Calculated properties

- PaF5 (Cmcm): r2SCAN+rVV10 magnetization M 0.00 μ_B/atom
- olivine-type Mg$_{2}$SnS$_{4}$: r²SCAN magnetization M 0.00 μ_B/atom
- RaBa$_{3}$(PF$_{6}$)$_{8}$ (Amm2, #38): HSE06+D3 magnetization M 0.00 μ_B/atom
- Nb$_{2}$PdS$_{6}$ (C2/m, #12): r2SCAN+rVV10 magnetization M 0.00 μ_B/atom
- CuSc$_{7}$Zr$_{8}$N$_{16}$ (Cm, #8): r²SCAN magnetization M 0.00 μ_B/atom
- Hf$_{4}$VTe$_{4}$ (I4/m, #87): GGA-PBEsol magnetization M 0.00 μ_B/atom
- NaZr6Co2Ni2As7 (P-6m2): r²SCAN magnetization M 0.00 μ_B/atom
- Bi$_{2}$GeI$_{2}$ (R$\bar{3}$m, #166): HSE06+D3 magnetization M 0.00 μ_B/atom
- ordered Mg$_{0.25}$Zn$_{0.75}$Te (I$\bar{4}$2m, #121): r²SCAN magnetization M 0.00 μ_B/atom
- LaNi$_{9}$Ge$_{4}$ (I4/mcm, #140): r²SCAN magnetization M 0.00 μ_B/atom
- Li$_{10}$Ca$_{5}$SnSi$_{4}$S$_{20}$ (I222, #23): r2SCAN+rVV10 magnetization M 0.00 μ_B/atom
- Co$_{3}$NiAs$_{12}$ (R$\bar{3}$, #148): r²SCAN (remark: the magnetic order is undecided) magnetization M 0.04 μ_B/atom
- cesium hydroselenide (P2$_{1}$/m, #11): HSE magnetization M 0.00 μ_B/atom
- Cu$_{2}$Ti$_{5}$O$_{12}$ (P$\bar{1}$, #2): r2SCAN+U+rVV10 (remark: the magnetic order is undecided) magnetization M 0.11 μ_B/atom
- tungsten dinitride (P$\bar{6}$m2, #187): r²SCAN magnetization M 0.00 μ_B/atom
- LiVSiS3 (P-31m): r2SCAN+rVV10 magnetization M 0.00 μ_B/atom
- RbGaF$_{3}$ (Fm$\bar{3}$m, #225): r²SCAN magnetization M 0.00 μ_B/atom
- Li$_{3}$Fe$_{4}$Ir$_{8}$Si (Pm$\bar{3}$m, #221): r²SCAN magnetization M 0.99 μ_B/atom
- ScV$_{2}$C$_{2}$ (R$\bar{3}$m, #166): r²SCAN magnetization M 0.00 μ_B/atom
- Pr$_{2}$Ni$_{2}$Pb (Cmmm, #65): r²SCAN (remark: 4f moments left out) magnetization M 0.00 μ_B/atom
- chalcopyrite ZnSiP2 (I-42d): r²SCAN magnetization M 0.00 μ_B/atom
- hafnium germanate (I4$_{1}$/amd, #141): r²SCAN magnetization M 0.00 μ_B/atom
- AlMo3Si2ON8H3 (Cm): r2SCAN+rVV10 magnetization M 0.00 μ_B/atom
- Mn$_{6}$SiB$_{2}$ (Immm, #71): r²SCAN magnetization M 0.00 μ_B/atom
- Zn$_{4}$GaAl$_{5}$Se$_{12}$ (P1, #1): r2SCAN+rVV10 magnetization M 0.00 μ_B/atom
- Ca3HfSnO7 (Pmc21): r²SCAN magnetization M 0.00 μ_B/atom
- RaBa$_{3}$SrO(O$_{2}$)$_{4}$ (I4mm, #107): r²SCAN magnetization M 0.00 μ_B/atom
- Ag$_{32}$O$_{16}$N$_{15}$S$_{8}$Cl (P1, #1): r2SCANh magnetization M 0.00 μ_B/atom
- TlLa$_{8}$Ga$_{15}$O$_{36}$ (Pm, #6): r2SCANh magnetization M 0.00 μ_B/atom
- Bi$_{5}$Ti$_{2}$Ta$_{15}$Nb$_{2}$O$_{54}$ (P1, #1): r2SCANh magnetization M 0.00 μ_B/atom
- CdZn3O4 (Cm): r2SCAN+rVV10 magnetization M 0.00 μ_B/atom
- AlTe3 (P-3m1): r2SCAN+D4 magnetization M 0.00 μ_B/atom